Simulation summary

Task: estimate the ωB97X-D3(BJ) result for the formation of BCl2SiCl3 from BCl3 and SiCl2 via gas-phase insertion.
Answer: reaction entropy ΔS_r (298 K, 1 bar) -157.7 J/(mol K) and zero-point energy correction to the reaction enthalpy 6.0 kJ mol⁻¹

Task: estimate the rev-vdW-DF2 result for a stack of MoSe2, WSe2 and WSe2 (bottom to top) in AbA BaB AbA stacking (sites lettered from the bottom, anions in capitals, strained to a common lattice) (remark: not checked against measurements).
Answer: VBM relative to the vacuum level above -5.155 eV and conduction band edge with respect to the vacuum level above the slab -4.099 eV